Calculated properties

r2SCAN+rVV10 run on (3-aminopropyl)triethoxysilane adsorbed on hydroxylated monoclinic HfO2(-111), with 2.3 terminal OH and 2.3 bridging OH per nm², molecularly adsorbed at 0.76 per nm² (remark: not checked against measurements; partly dissociated, with a bond stretched by over 18%; a bond of the surface opens) finished: E_ads (negative for stable adsorption) = -2.87 eV
LC-ωPBE-D3(BJ)/SMD//B3LYP-D4 run on Si–H bond cleavage in the silicon cluster model SiH(SiH₃)₂-H by HF₂⁻ in aqueous solution, no further explicit waters, etchant at 1 mol/L, associative path (remark: this method missed its lab check; with so few waters the separated reactants lie too high, so the etchant seems too reactive) finished: relative Gibbs energy of the pre-reactive complex (25 °C, separated reactants as zero) = 29.4 kJ mol⁻¹, Gibbs energy of activation Δ‡G for TS1 measured from the isolated reactants (formation of the Si-F bond, 25 °C) = 91.0 kJ mol⁻¹, free energy ΔG of the reaction intermediate referenced to infinitely separated reactants (adduct, 25 °C) = 60.9 kJ mol⁻¹, ΔG‡ of TS2 (Si–H scission with H transfer, 25 °C) measured from the separated reactants = 73.4 kJ mol⁻¹, ΔGPC relative to isolated reactants (T = 25 °C) = -44.2 kJ mol⁻¹
PBE0-D3(BJ) run on gaseous SF4 finished: shortest S-F bond in the coordination sphere of the central atom = 1.554 Å, d_max(S-F), center to ligand = 1.651 Å, central S atomic charge from intrinsic atomic orbitals = 1.90 e, atoms-in-molecules (AIM) charge of the central S atom = 2.70 e
PBEsol on r2SCAN geometries run on In_i in amorphous TaN, starting positions at the largest voids, after relaxation, mean over sites (remark: not checked against measurements; a learned potential made the glass) finished: formation energy in the In-rich limit (bulk In reference) = 1.52 eV
HSE06 on r2SCAN geometries run on In₂O₃ in the amorphous phase, O atom (bonded to 4 In; to 3 In without the defect; 3.36 Å from the defect) at interstitial H (charge -1; as a hydroxyl; nearest metals In at 2.2 Å, In at 2.4 Å, In at 2.5 Å, In at 3.0 Å and In at 3.4 Å) (remark: such values missed their lab check; a learned potential made the glass; it may ionize in a larger cell; metals trap two of the electrons, and in HSE06 such forms are almost never as stable as charge +1; the sign means little, as η is near 1) finished: electric quadrupole coupling constant C_Q of the O-17 nucleus = -2.01 MHz
RPBE ΔSCF on r2SCAN+rVV10 geometries run on bare Rh(111) slab, surface Rh atom (bonded to 2 H and 9 Rh; level with the adsorbate-free surface's top heavy atom) beside reacted H2 (split into 2 × H (on Rh)), adsorbed at a surface density of 1.01 × 10¹⁴ per cm² (remark: other products may be lower) finished: BE(Rh 3d5/2) relative to the Fermi edge with single-line experimental calibration = 306.83 eV, EB(Rh 3d5/2) − EB(substrate Rh 3d5/2) = -0.39 eV
LAK on r2SCAN geometries run on InGaZnO₄ in the amorphous phase, O atom (bonded to 1 In, 1 Ga and 1 Zn; 3.22 Å from the defect) at interstitial H (charge +1; as a hydroxyl; nearest metals In at 2.6 Å, In at 2.6 Å, In at 2.8 Å, Ga at 3.3 Å and In at 3.3 Å) (remark: such values missed their lab check; a learned potential made the glass) finished: electric quadrupole coupling constant C_Q of the O-17 nucleus = 3.98 MHz
LAK + defect scattering theory run on orthorhombic ReAl₆ (space group Cmcm), Re antisite on the Al site (ReAl), 8g Wyckoff site of Al (remark: not checked against measurements; only the initial slope, as a whole at.% may add far less) finished: direction-averaged residual resistivity per atomic percent in the dilute limit = 105 μΩ cm per at.%
r²SCAN run on slab of Si(100)-(2×1) with each dimer atom capped by one H and 0.8 caps per nm² subsequently exchanged for Br, recoil ejection of Br from the surface, 1.18 nm² slab at 0 K, outermost Br launched along the outward normal, 1 bond to substrate Si finished: Br–Si bond length to the surface before the recoil = 2.25 Å, initial Bader charge of the Br recoil atom = -0.68 e
transition-state theory on optB88-vdW//r2SCAN+rVV10 run on amorphous SiO₂ with 4.1 OH per 100 Å² of surface, MoO2Cl2 adsorbed on a full inhibitor layer of aniline (bound by aniline + OH* → C6H6N* + H2O; 3.4 per nm²), less one molecule per cell,, 1.45 nm² periodic slab, gas held at 10 Pa (remark: not checked against measurements; one patch of a glass that a learned potential made; the slab has a lower form; with estimated vibrations) finished: log10 of the equilibrium fractional coverage by the intact molecule at 400 °C, ignoring reactions = -8.1
r2SCAN-D4//ωB97X-D3(BJ) run on gas-phase ion-pair formation e⁻ + Fe(OH)(Me-amd) → Fe(OH)⁺ + Me-amd⁻ + e⁻, Me-amd: N,N'-dimethylacetamidinato (remark: not checked against measurements) finished: 0 K thermochemical threshold energy = 10.01 eV
detailed balance with unit sticking on r2SCAN+rVV10//rev-vdW-DF2 run on surface-bound SiH₄ on silicon-terminated tetragonal MoSi₂(112) (remark: the same calculation in rev-vdW-DF2 missed its lab check on binding energies) finished: log10 of the thermal desorption rate constant k_des in s⁻¹ at 200 °C = 11.5, log10 of the thermal desorption rate constant k_des in s⁻¹ at 300 °C = 11.7, log10 of the thermal desorption rate constant k_des in s⁻¹ at 400 °C = 11.9
ωB97X-D3(BJ) run on gaseous Ga(MeCp)⁺, doublet, cation of: (methylcyclopentadienyl)gallium finished: charge on the Ga atom from Hirshfeld population analysis (HPA) = 0.52 e, total Hirshfeld charge of the CH₃C₅H₄ fragment = 0.48 e, Hirshfeld atomic spin population of gallium = 0.08, Hirshfeld-partitioned spin population of the methylcyclopentadienide ligand = 0.92
HSE run on interstitial H near the interface of HfO2 on Si(001), 3.7 Å into the Si from interface 1, the upper (001) face of Si against HfO2, bonded to 2 Si at charge +1, bonded to 1 Si at charge -1 (remark: one site in one model) finished: total spin magnetisation in charge state +1 = 0.00 μB, d(H–Si), shortest bond of the H atom, q = +1 = 1.596 Å, intrinsic atomic orbital (IAO) partial charge of H in charge state +1 = -0.14 e
rev-vdW-DF2 run on CH₃CH₂I* → C₂H₅* + I* on Ni(111) (remark: this method missed its lab check; only an estimate, as no saddle converged) finished: activation energy from the adsorbed reactant = 0.51 eV, energy of the activated complex relative to the reactant in the gas phase = -0.59 eV
ωB97M-V/SMD//B3LYP-D4 run on hydrolytic Si–N scission by liquid H2O in a Si(OH)₃-NH₂ cluster representing silicon nitride, 1 further explicit water, in pure water, associative path (remark: this method missed its lab check) finished: electronic energy of the pre-reaction complex with respect to the separated reactants = -35.3 kJ mol⁻¹, ΔE_elec of TS1 (Si–O formation, 2 H transfers) vs. separated reactants = 14.3 kJ mol⁻¹, electronic energy of the adduct intermediate relative to the separated reactants = -68.2 kJ mol⁻¹, relative electronic energy of TS2 (Si-N scission, separated reactants as zero) = -45.9 kJ mol⁻¹, electronic energy change from the isolated reactants to the product complex = -75.2 kJ mol⁻¹